Simulation summary

With r²SCAN, we obtain for the (0001) surface of Zr9Sn3C8 (R-3m) (remark: on (0001), next to Sn) a ΔE‡_diss(O₂*, r²SCAN) of 0.24 eV and an EFS(O₂ dissociation, adjacent fragments, r²SCAN) of -3.79 eV.